a-InGaZnO4 (cooling rate 3 K/ps), O atom (neighbours Ga at 1.83 Å (which has 5 O), Zn at 2.03 Å (4 O), In at 2.14 Å (6 O), In at 2.25 Å (5 O); 3.19 Å from the defect) at an O vacancy (charge 0; the missing O was bonded to 2 In and 1 Ga; nearest metals Ga at 1.6 Å, In at 1.8 Å, In at 2.4 Å, Ga at 3.3 Å and Zn at 3.4 Å)
functional: LAK ΔSCF on r2SCAN geometries
remark: not checked against measurements; a learned potential made the glass
ΔBE(O 1s) relative to the O mean in the defect-free film: -0.02 eV